Computed values

crystal	symmetry	case	functional	remark	isotropic ⁹¹Zr hyperfine coupling a [MHz]
m-zirconia	-	substitutional nitrogen on the oxygen site adjacent to substitutional titanium on the zirconium site (N_O–Ti_Zr), charge +2, spin 1/2, on the O site with 3 Zr at a mean 2.09 Å, about C1 symmetry, nucleus: Zr with 7 O at 2.02 to 2.29 Å, 3.07 Å from the atom with the most spin	DD-PBE0 on HSE06 geometries	hardly checked against measurements for such a metal; the isotropic part is numerically unsure by about 3 MHz; the isotropic part lacks core polarization	-20.9
HZO (HfZrO4)	Pc	substitutional strontium on the hafnium site adjacent to substitutional tungsten on the hafnium site (Sr_Hf–W_Hf), polar orthorhombic phase, Hf and Zr in alternate (001) planes, charge -2, spin 1, about C1 symmetry, nucleus: Zr with 7 O at 2.04 to 2.25 Å, 3.43 Å from the atom with the most spin	HSE06	hardly checked against measurements for such a metal; the isotropic part is numerically unsure by about 3 MHz; the isotropic part lacks core polarization	-5.90